DFT results

compound & space group & system & method & remark & result & measured \\
\hline
NiCo2Ge & Fm-3m & - & GGA-PBEsol & - & magnetic moment per atom 0.55 μ_B/atom & - \\
rhombohedral BaCo2AsPO8 & R3 & - & GGA-PBE & - & lattice parameter a 4.903 Å; lattice parameter c 24.48 Å; ρ 4.782 g/cm3; mean nearest-neighbour (NN) spacing 1.803 Å; distance from cobalt to the closest atom in its first coordination shell 2.061 Å; d_max from Co to its first coordination shell 2.122 Å & - \\
monoclinic GeSi5N8 & Pm & -2.4% biaxial strain parallel to (001) & GGA-PBE & - & calculated energy gap 4.12 eV & - \\
orthorhombic intermetallic Ti2W5 & Fmmm & - & GGA-PBEsol & - & atomic volume 15.7 Å³/atom & - \\
monoclinic Ni4GeSi3 & Pm & +1.2% biaxial strain parallel to (010) & SevenNet-l3i5 (machine-learned potential) & - & atomic volume 12.6 Å³/atom & - \\
hexagonal SbNbS4 & P-6m2 & - & r²SCAN+rVV10 & doubtful: it includes the strain energy of another functional's geometry & ΔEf -0.56 eV per atom & - \\
tetragonal calcium gold indium oxide (Ca2AuInO4) & P4/mmm & - & DFT-LDA & doubtful: it includes the strain energy of another functional's geometry & ΔEf -1.85 eV per atom & - \\
trigonal Pb3S2Se & P-3m1 & - & PET-OMAD-S (machine-learned potential) & - & atomic volume 26.6 Å³/atom & - \\
orthorhombic intermetallic W3MoRu2 & Amm2 & pressure: 16 GPa & WC+SOC & - & DOS within ~0.2 eV of EF 0.797 states/eV per atom & - \\
molybdenum(IV) sulfide & - & two-dimensional (2D) nanosheet, biaxial in-plane strain ε = -1.2% & PET-MAD-S 1.6 (machine-learned potential) & - & energy difference ΔE with respect to the unstrained lattice 5.023 meV atom⁻¹; avg. in-plane σ2D (tension > 0) -2.345 N/m & - \\
hcp Ru & P63/mmc & at 8 GPa & GGA-PBEsol & - & DOS within ~0.2 eV of EF 0.740 states/eV per atom; Fermi velocity averaged over the Fermi surface 7.204 10⁵ m/s; melting temperature 2968 K & Ru (cph, P63/mmc) at ambient pressure: melting point 2310 °C \\
trigonal Pb2MgSeTe2 & P-3m1 & - & PET-OMat-S (machine-learned potential) & - & bulk modulus B0 42 GPa & - \\
chalcopyrite copper indium diselenide & I-42d & - & HSEsol & - & calculated energy gap 0.67 eV & band gap 1.05 eV (chalcopyrite, p-type) \\
monoclinic indium aluminum oxide (InAl3O6) & Cm & - & GGA-PBE & - & atomic volume 10.7 Å³/atom & - \\
vanadium disulfide & - & two-dimensional (2D) nanosheet & r²SCAN & doubtful & magnetic moment per atom 0.23 μ_B/atom & - \\
orthorhombic intermetallic IrCu2Al3 & Cmmm & - & r²SCAN+rVV10 & - & DOS within ~0.2 eV of EF 0.228 states/eV per atom & - \\
orthorhombic HfZrSi2O8 & C222 & - & SevenNet-0 (machine-learned potential) & - & ΔEf -2.85 eV per atom & - \\
trigonal zinc magnesium bromide (Zn2MgBr6) & P-3m1 & - & WC & doubtful: it relaxed to a cell whose proportions differ from the given one's by over 8% & ΔEf -1.00 eV per atom & - \\
hexagonal intermetallic TaCo & P-6m2 & - & rSCAN & - & magnetic moment per atom 0.64 μ_B/atom & - \\
rhombohedral magnesium cadmium tin oxide (MgCdSn2O6) & R3 & - & PET-MAD-S 1.6 (machine-learned potential) & - & atomic volume 12.1 Å³/atom & - \\
orthorhombic AlB4P5 & Fmm2 & - & DFT-LDA & doubtful: it includes the strain energy of another functional's geometry & ΔEf 0.41 eV per atom & - \\
orthorhombic GeSnO4 & Cmmm & - & r²SCAN0 & - & calculated energy gap 3.64 eV & - \\
hexagonal intermetallic Sc3In2Ga3 & P-6m2 & +1% [0001] uniaxial strain & DFT-LDA & - & calculated energy gap 0.00 eV & - \\
rhombohedral yttrium gallium nitride (YGaN2) & R-3m & - & WC & - & calculated energy gap 1.45 eV & - \\